Calculated properties

Crystal	Case	Functional	Remark	Relative energy with respect to the wurtzite phase [meV per formula unit]
zinc-blende phase of Al0.75Sc0.25N in which zinc substitution for 18.8% of the cations is compensated by vacancies on 6.25% of the nitrogen sublattice	stress-free, one quasi-random Al27Sc12Zn9N45 cell	LDA	not checked against measurements	88.7
B1-phase ZnO with Mg occupying 50% of cation sites	stress-free, one quasi-random Zn24Mg24O48 cell	LDA	the same calculation in r2SCAN+rVV10 missed its lab check	-33.4
layered hexagonal phase of GaN containing zinc at 8.33% and tantalum at 4.17% of the cation sites, constrained to stay flat	stress-free, one quasi-random Ga42Zn4Ta2N48 cell	HSE06 on r2SCAN+rVV10 geometries	not checked against measurements	415.1
yttrium-doped zinc blende AlN, 8.33 at.% on the cation sublattice	stress-free, one quasi-random Al44Y4N48 cell	HSE06 on r2SCAN+rVV10 geometries	not checked against measurements	71.5
layered hexagonal phase of GaN containing magnesium at 4.17% and zirconium at 4.17% of the cation sites, constrained to stay flat	stress-free, one quasi-random Ga44Mg2Zr2N48 cell	r2SCAN+rVV10	not checked against measurements	414.6
cadmium-doped zinc blende ZnO, 4.17 at.% on the cation sublattice	stress-free, one quasi-random Zn46Cd2O48 cell	r2SCAN+rVV10	not checked against measurements	17.6
GaN constrained to the flat-layered hexagonal structure and containing 18.8% Zn on a cation basis plus compensating V_N on 6.25% of the N sublattice	stress-free, one quasi-random Ga39Zn9N45 cell	LDA	not checked against measurements	351.8
rock salt-type AlN:Mg,Si (8.33% Mg, 8.33% Si, relative to all cations)	stress-free, one quasi-random Al40Mg4Si4N48 cell	r²SCAN	the same calculation in r2SCAN+rVV10 missed its lab check	334.1
B1-phase Al0.83Sc0.17N with La occupying 2.08% of cation sites	stress-free, one quasi-random Al39Sc8LaN48 cell	r²SCAN	the same calculation in r2SCAN+rVV10 missed its lab check	316.1
layered hexagonal (held flat) AlN with Gd on 25% of the cation sites	stress-free, one quasi-random Al36Gd12N48 cell	r2SCAN+rVV10	not checked against measurements	277.6
indium-doped zinc blende Al0.75Sc0.25N, 8.33 at.% on the cation sublattice	stress-free, one quasi-random Al32Sc12In4N48 cell	LDA	not checked against measurements	85.5
rock salt Ga0.75Sc0.25N with Y on 4.17% of the cation sites	stress-free, one quasi-random Ga34Sc12Y2N48 cell	r²SCAN	the same calculation in r2SCAN+rVV10 missed its lab check	497.9
In-substituted Al0.75Sc0.25N in the layered hexagonal phase, kept flat, with In at 16.7% cation-site occupancy	stress-free, one quasi-random Al28Sc12In8N48 cell	r2SCAN+rVV10	not checked against measurements	174.5
rock salt Al0.67Sc0.33N with Hf on 6.25% of the cation sites and compensating vacancies on 2.08% of the cation sites	stress-free, one quasi-random Al28Sc16Hf3N48 cell	r²SCAN	the same calculation in r2SCAN+rVV10 missed its lab check	97.1
zinc blende AlN in which O replaces 6.25% of the anions and 2.08% of the cation sites are vacant for charge compensation	stress-free, Al47N45O3 cell	HSE06 on r2SCAN+rVV10 geometries	not checked against measurements	55.6
B1-phase Al0.67Sc0.33N with La occupying 2.08% of cation sites	stress-free, one quasi-random Al31Sc16LaN48 cell	PBEsol	the same calculation in r2SCAN+rVV10 missed its lab check	81.1